DFT results

Within r²SCAN, Fe3MnZr2 in R-3m, No. 166 is found to have a minimum Fe–Fe interatomic distance of 2.50 Å, a shortest Mn–Fe distance of 2.54 Å and a shortest Zr–Mn distance of 2.94 Å.